Calculated properties

We ran GGA-PBEsol on Ba2SrInN (#123) (remark: without LO-TO splitting) and found that its highest zone-center phonon is 163 cm⁻¹.
We ran GGA-PBEsol on Mg4Se3Te (#8) (+0.5% uniaxial strain along [010]) (remark: without LO-TO splitting) and found that its highest zone-center phonon is 302 cm⁻¹.
When CaZrHf2O7 (C2) (+2% biaxial strain in the (001) plane, other dimensions held) is calculated with PET-MAD-S 1.6 (machine-learned potential) (remark: without LO-TO splitting), the highest zone-center phonon is 811 cm⁻¹.
When LiIrTe2 (#164) is calculated with GGA-PBEsol (remark: without LO-TO splitting), the highest zone-center phonon is 313 cm⁻¹.
When Sc3Zr2TiCo6 (Cmmm) is calculated with GGA-PBEsol (remark: without LO-TO splitting), the highest zone-center phonon is 293 cm⁻¹.
We ran LDA on Ga4Te3Se (#156) (at 6 GPa) (remark: without LO-TO splitting) and found that its highest zone-center phonon is 325 cm⁻¹.
When Be2Ge2P3Sb (#5) is calculated with GGA-PBEsol (remark: without LO-TO splitting), the highest zone-center phonon is 600 cm⁻¹.
We ran PET-OMAD-S (machine-learned potential) on TaMoRhPt (Pmmm) (remark: without LO-TO splitting) and found that its highest zone-center phonon is 214 cm⁻¹.
We ran r²SCAN on WAl (#129) (on the lattice of WSi) (remark: without LO-TO splitting) and found that its highest zone-center phonon is 436 cm⁻¹.
We ran rigid-ion Morse (force field) on SrSiO3 (#148) (remark: without LO-TO splitting) and found that its highest zone-center phonon is 878 cm⁻¹.
When Mg3Hg2ZnS6 (P3m1) (on the lattice of Cd3Hg2ZnS6) is calculated with GGA-PBEsol (remark: without LO-TO splitting), the highest zone-center phonon is 371 cm⁻¹.
We ran r²SCAN on Si3GeO8 (#148) (remark: without LO-TO splitting) and found that its highest zone-center phonon is 833 cm⁻¹.